Simulation summary

With PBE+D3(BJ), we obtain for ordered In0.5Ga0.5P0.5Sb0.5 (#25) a mixing energy relative to In2PSb and Ga2PSb in the P-4m2 structure of 17.38 meV per atom.